At the r2SCAN+rVV10 level, the reaction Hf(NMe2)4 → C8H23HfN4* + H* (by C-H scission; Hf(NMe2)4 = tetrakis(dimethylamido)hafnium) at a full inhibitor layer of pentanenitrile (bound by BuCN → C5H8N* + ½ H2; 2.5 per nm²) on Ru(0001) (clean surface) (1.57 nm² cell) shows a reacting C-H distance at the transition state of 1.64 Å, a reacting H-Ru distance at the transition state of 1.69 Å and a reacting C-Ru distance at the transition state of 2.42 Å.

At the r2SCAN+rVV10 level, the reaction Ru(EtCp)2 → C14H17Ru* + H* (by C-H scission; Ru(EtCp)2 = bis(ethylcyclopentadienyl)ruthenium) at a full inhibitor layer of butanethiol (bound by BuSH → C4H9S* + ½ H2; 7.0 per nm²), less one molecule per cell, on Rh(111) (clean surface) (0.99 nm² cell) (remark: r2SCAN+rVV10's magnetism here may be an artefact; the reference layer relaxed to a lower form) shows a reacting C-H distance at the transition state of 1.65 Å, a reacting H-Rh distance at the transition state of 1.62 Å and a reacting C-Rh distance at the transition state of 2.28 Å.

At the r2SCAN+rVV10 level, the reaction Hf(NMe2)4 → C8H23HfN4* + H* (by C-H scission, on the surface's metal atoms; Hf(NMe2)4 = tetrakis(dimethylamido)hafnium) at a full inhibitor layer of aniline (bound by aniline → C6H6N* + ½ H2; 3.5 per nm²) on O-precovered W(110) (θ = 0.5 ML, threefold hollows, 2×1 structure) (1.70 nm² cell) shows a reacting C-H distance at the transition state of 1.65 Å, a reacting H-W distance at the transition state of 1.99 Å and a reacting C-W distance at the transition state of 3.50 Å.

At the r2SCAN+rVV10 level, the reaction Mo(cht)(CO)3 → C10H7MoO3* + H* (by C-H scission, on the surface's metal atoms; Mo(cht)(CO)3 = tricarbonyl(cycloheptatriene)molybdenum) at a full inhibitor layer of pyridine (bound by pyridine → C5H4N* + ½ H2; 4.5 per nm²) on clean (100)-oriented TiN surface (1.78 nm² cell) shows a reacting C-H distance at the transition state of 1.43 Å, a reacting H-Ti distance at the transition state of 2.50 Å and a reacting C-Ti distance at the transition state of 2.29 Å.

At the r2SCAN+rVV10 level, the reaction Ru(EtCp)2 → C14H17Ru* + H* (by C-H scission; Ru(EtCp)2 = bis(ethylcyclopentadienyl)ruthenium) at a full inhibitor layer of butyl(dimethylamino)dimethylsilane (bound by SiMe2(nBu)(NMe2) → SiC8H20N* + ½ H2; 1.3 per nm²), less one molecule per cell, on bare Cu(111) (1.48 nm² cell) (remark: an unconfirmed saddle; the inhibitors move aside, over an unknown barrier) shows a reacting C-H distance at the transition state of 1.72 Å, a reacting H-Cu distance at the transition state of 1.66 Å and a reacting C-Cu distance at the transition state of 2.04 Å.

At the r2SCAN+rVV10 level, the reaction InCp → C5H4In* + H* (by C-H scission; InCp = (cyclopentadienyl)indium) at a full inhibitor layer of butanethiol (bound by BuSH → C4H9S* + ½ H2; 5.9 per nm²) on Mo(110) (clean surface) (1.54 nm² cell) (remark: the inhibitors move aside, over an unknown barrier) shows a reacting C-H distance at the transition state of 1.41 Å, a reacting H-Mo distance at the transition state of 1.97 Å and a reacting C-Mo distance at the transition state of 2.18 Å.